DFT results

Compound & Space group & Method & Bulk elastic modulus [GPa] \\
\hline
MgAg2F8 & P2_1/c, #14 & r²SCAN & 33 \\
Ga3Sr3Ge2SbO14 & P321, #150 & r²SCAN & 107 \\
Sc2AuZn & P4/mmm & r²SCAN & 100 \\
Cr2Ti3SbP6O24 & P1, #1 & r²SCAN+U & 84 \\
Al8FeMg3Si10O36 & C2, #5 & r²SCAN+U & 133 \\
Hf4C2O & C2/m, #12 & r²SCAN & 193 \\
WO3 & P2_1/c, #14 & r²SCAN & 71 \\
Mg3Hf2 & R-3m & r²SCAN & 61 \\
YLa2Ca & R-3m, #166 & r²SCAN & 24 \\
V2Nb2MgO8 & C2, #5 & r²SCAN+U & 95 \\
AuPt3Y4 & Pmm2, #25 & r²SCAN & 105 \\
ScTiP & P4/nmm & r²SCAN & 126 \\
NiSb3 & Im-3 & r²SCAN & 80 \\
BaTi(AsO4)2 & C2/m & r²SCAN & 58 \\
Sn3IrY4 & Pmm2, #25 & r²SCAN & 76 \\
NbHf3C4 & R-3m, #166 & r²SCAN & 262 \\
ZnIrTi4 & P4/mmm, #123 & r²SCAN & 151 \\
Pd3Gd & Pm-3m, #221 & r²SCAN & 135 \\
CrMnAl2 & P4mm & r²SCAN & 94 \\
Y4As3Se & I4/mmm, #139 & r²SCAN & 83 \\
InZn2Rh4Ti & P4/mmm, #123 & r²SCAN & 196 \\
La3Te4Br & Pnma, #62 & r²SCAN+rVV10 & 56 \\
Ru3PdAl4 & Pmmm & r²SCAN & 209 \\
C20H16Cu2N4O21V8 & P-1 & r²SCAN+rVV10 & 22 \\